According to HSE06-D3(BJ)//r2SCAN+rVV10, the reaction Sc* + 3 F* + 2 NH3(g) → Sc vacancy + ScF(NH2)2(g) + 2 HF(g) at a top Sc atom (originally bonded to 5 F) on fivefold site on the (100) surface of ScF3 (1.62 nm^2 surface supercell) (remark: r2SCAN+rVV10 missed its lab check on which materials etch; includes a rearrangement of the surface; the vacancy's form may be peculiar to r2SCAN+rVV10) has an overall reaction energy per atom removed of 8.38 eV.
At the r2SCAN+rVV10 level, the etch reaction BaF2(s) + 2 CH3OH(g) → Ba(OCH3)2(g) + 2 HF(g) of BaF2 (bulk) in Fm-3m shows an overall reaction energy per atom removed of 5.56 eV.
According to rev-vdW-DF2//r2SCAN+rVV10, the reaction Zr* + 4 F* + 4 H2(g) → Zr vacancy + ZrH4(g) + 4 HF(g) at a top Zr atom (originally bonded to 6 F) on amorphous ZrF4 (1.39 nm² cell) (remark: r2SCAN+rVV10 missed its lab check on which materials etch; one site of one small amorphous model) has an overall reaction energy per atom removed of 11.95 eV.
At the ωB97M-V//r2SCAN+rVV10 level, the etch reaction LaCl3(s) + 2 HCOOH(g) → LaCl(HCOO)2(g) + 2 HCl(g) of LaCl3 (bulk) in P63/m (remark: only r2SCAN+rVV10 has a lab check's verdict) shows an overall reaction energy per atom removed of 3.37 eV.